The O vacancy neighboring C incorporated on the Al sublattice in corundum (aluminium oxide) (net spin 0 μB at charge +1 and 1 μB at charge 0, in a metastable form at charge 0) was studied in HSE06 + one-dimensional multiphonon theory (remark: one charge is never the lowest (negative U); from an extrapolated curve; other routes probably dominate; depends on where the coupling is taken; such values missed their lab check badly, and real capture can be far faster), where its direct multiphonon electron capture cross-section at 300 K, charge state +1 equals 2.7e-18 cm², its direct multiphonon electron capture cross-section at 150 K, charge state +1 equals 3.7e-18 cm², its direct multiphonon electron capture cross-section at 450 K, charge state +1 equals 3.9e-18 cm², its electron capture coefficient C_n at 300 K by direct multiphonon capture, initial charge state +1 equals 5.2e-11 cm³/s and its thermal activation energy of σ_n near 300 K, electron capture at q = +1 equals 0.01 eV.

Within DD-r2SCAN + one-dimensional multiphonon theory with HSE06 coupling, the Ga vacancy neighboring Si incorporated on the As sublattice in zinc-blende gallium(III) arsenide (net spin 1 μB at charge -1 and 0 μB at charge -2) (remark: one charge is never the lowest (negative U); from an extrapolated curve; other routes probably dominate; such values missed their lab check badly, and real capture can be far faster) is found to have a σ_p(T = 300 K) for direct multiphonon capture of a hole at a defect of charge -2 of 1.2e-18 cm².

Vanadium incorporated on the Zr sublattice in monoclinic zirconium oxide (net spin 1 μB at charge 0 and 2 μB at charge -1) was studied in DD-r2SCAN + one-dimensional multiphonon theory with HSE06 coupling (remark: the carrier changes its orbital on the way; the host also self-traps holes; from an extrapolated curve; other routes probably dominate; such values missed their lab check badly, and real capture can be far faster), where its σ_p(T = 300 K) for direct multiphonon capture of a hole at a defect of charge -1 equals 5.2e-21 cm².

Within r2SCAN + one-dimensional multiphonon theory with HSE06 coupling, Sn incorporated on the La sublattice in A-lanthanum(III) oxide (net spin 0 μB at charge +1 and 1 μB at charge 0, in a metastable form at charge +1) (remark: one charge is never the lowest (negative U); the host also self-traps holes; such values missed their lab check badly, and real capture can be far faster) is found to have a σ_p(T = 300 K) for direct multiphonon capture of a hole at a defect of charge 0 of 3.5e-17 cm².

Within r2SCAN + one-dimensional multiphonon theory with HSE06 coupling, vanadium incorporated on the Si sublattice neighboring Cl incorporated on the C sublattice in 4H-silicon carbide (P63mc, no. 186) (on the quasi-cubic site of C and the quasi-cubic site of Si, net spin 2 μB at charge +2 and 3 μB at charge +1) (remark: the spin is unsure; from an extrapolated curve; other routes probably dominate; such values missed their lab check badly, and real capture can be far faster) is found to have a σ_p(T = 300 K) for direct multiphonon capture of a hole at a defect of charge +1 of 3.8e-23 cm².

Within HSE06 + one-dimensional multiphonon theory, vanadium (V, which isn't a vacancy) on Y's site in cubic Y2O3 (Ia-3) (on the Y site with 6 O neighbours at a mean 2.28 Å, net spin 0 μB at charge +2 and 1 μB at charge +1) (remark: from an extrapolated curve; other routes probably dominate; such values missed their lab check badly, and real capture can be far faster) is found to have a direct multiphonon electron capture cross-section at 300 K, charge state +2 of 9.4e-23 cm², a direct multiphonon electron capture cross-section at 150 K, charge state +2 of 3.2e-24 cm², a direct multiphonon electron capture cross-section at 450 K, charge state +2 of 2.7e-21 cm², an electron capture coefficient C_n at 300 K by direct multiphonon capture, initial charge state +2 of 1.5e-15 cm³/s and a thermal activation energy of σ_n near 300 K, electron capture at q = +2 of 0.19 eV.

Within HSE06 + one-dimensional multiphonon theory, Au incorporated on the Mg sublattice in rock-salt magnesia (net spin 1 μB at charge 0 and 0 μB at charge -1) (remark: depends on where the coupling is taken; such values missed their lab check badly, and real capture can be far faster) is found to have a direct multiphonon electron capture cross-section at 300 K, charge state 0 of 2.9e-20 cm², a direct multiphonon electron capture cross-section at 150 K, charge state 0 of 1.4e-20 cm², a direct multiphonon electron capture cross-section at 450 K, charge state 0 of 9.2e-20 cm², an electron capture coefficient C_n at 300 K by direct multiphonon capture, initial charge state 0 of 5.7e-13 cm³/s and a thermal activation energy of σ_n near 300 K, electron capture at q = 0 of 0.06 eV.

Within HISS + one-dimensional multiphonon theory with HSE06 coupling, a H interstitial neighboring a F interstitial in wurtzite gallium(III) nitride (net spin 1 μB at charge +1 and 0 μB at charge 0, in a metastable form at charge 0) (remark: the same atoms are lower as another defect; the carrier changes its orbital on the way; from an extrapolated curve; such values missed their lab check badly, and real capture can be far faster) is found to have a σ_p(T = 300 K) for direct multiphonon capture of a hole at a defect of charge 0 of 9e-21 cm².

Bi on Si's site next to Se on Si's site in diamond cubic Si (Fd-3m) (net spin 0 μB at charge +1 and 1 μB at charge 0) was studied in HISS + one-dimensional multiphonon theory with HSE06 coupling (remark: it has rearranged away from the named sites; from an extrapolated curve; other routes probably dominate; such values missed their lab check badly, and real capture can be far faster), where its direct multiphonon electron capture cross-section at 300 K, charge state +1 equals 2.4e-14 cm².

Pt on Zn's site in wurtzite ZnO (P63mc) (net spin 1 μB at charge +1 and 0 μB at charge 0) was studied in r2SCAN + one-dimensional multiphonon theory with HSE06 coupling (remark: the spin is unsure; such values missed their lab check badly, and real capture can be far faster), where its direct multiphonon electron capture cross-section at 300 K, charge state +1 equals 4.6e-15 cm².

An O-on-N antisite in sinoite (disilicon dinitride oxide) (net spin 0 μB at charge +1 and 1 μB at charge 0) was studied in DD-r2SCAN + one-dimensional multiphonon theory with HSE06 coupling (remark: one charge is never the lowest (negative U); one vibration describes it poorly; from an extrapolated curve; other routes probably dominate; such values missed their lab check badly, and real capture can be far faster), where its direct multiphonon electron capture cross-section at 300 K, charge state +1 equals 3.5e-14 cm².

Si incorporated on the Hf sublattice neighboring C incorporated on the O sublattice in monoclinic hafnium dioxide (on the O site with 4 Hf neighbours at a mean 2.20 Å, net spin 1 μB at charge +1 and 0 μB at charge 0) was studied in r2SCAN + one-dimensional multiphonon theory with HSE06 coupling (remark: it has rearranged away from the named sites; one charge is never the lowest (negative U); other routes probably dominate; such values missed their lab check badly, and real capture can be far faster), where its direct multiphonon electron capture cross-section at 300 K, charge state +1 equals 9.1e-17 cm².

Within DD-r2SCAN + one-dimensional multiphonon theory with HSE06 coupling, Ca incorporated on the Ga sublattice in β-gallia (C2/m, no. 12) (on the Ga site with 6 O neighbours at a mean 2.00 Å, net spin 1 μB at charge 0 and 0 μB at charge -1) (remark: the carrier changes its orbital on the way; the host also self-traps holes; from an extrapolated curve; near or past the s-wave limit, so it only shows fast capture; such values missed their lab check badly, and real capture can be far faster) is found to have a σ_p(T = 300 K) for direct multiphonon capture of a hole at a defect of charge -1 of 9.1e-13 cm².

Ag incorporated on the Sn sublattice in cassiterite (stannic oxide) (net spin 0 μB at charge +1 and 1 μB at charge 0) was studied in HISS + one-dimensional multiphonon theory with HSE06 coupling (remark: a lower electronic state was found; from an extrapolated curve; other routes probably dominate; such values missed their lab check badly, and real capture can be far faster), where its direct multiphonon electron capture cross-section at 300 K, charge state +1 equals 1.3e-22 cm².

Within HSE06 + one-dimensional multiphonon theory, Sn incorporated on the Si sublattice neighboring F incorporated on the O sublattice in alpha-quartz silicon dioxide (net spin 1 μB at charge 0 and 0 μB at charge -1, in a metastable form at charge -1) (remark: it has rearranged away from the named sites; such values missed their lab check badly, and real capture can be far faster) is found to have a direct multiphonon electron capture cross-section at 300 K, charge state 0 of 1.5e-20 cm², a direct multiphonon electron capture cross-section at 150 K, charge state 0 of 5.2e-21 cm², a direct multiphonon electron capture cross-section at 450 K, charge state 0 of 4.5e-20 cm², an electron capture coefficient C_n at 300 K by direct multiphonon capture, initial charge state 0 of 2.5e-13 cm³/s and a thermal activation energy of σ_n near 300 K, electron capture at q = 0 of 0.06 eV.

Within HSE06 + one-dimensional multiphonon theory, a Si-on-Hf antisite in zircon-type hafnium orthosilicate (net spin 1 μB at charge -1 and 0 μB at charge -2) (remark: the repulsion is overstated; such values missed their lab check badly, and real capture can be far faster) is found to have a direct multiphonon electron capture cross-section at 300 K, charge state -1 of 9.2e-20 cm², a direct multiphonon electron capture cross-section at 150 K, charge state -1 of 5.1e-21 cm², a direct multiphonon electron capture cross-section at 450 K, charge state -1 of 3.5e-19 cm², an electron capture coefficient C_n at 300 K by direct multiphonon capture, initial charge state -1 of 4.3e-13 cm³/s and a thermal activation energy of σ_n near 300 K, electron capture at q = -1 of 0.09 eV.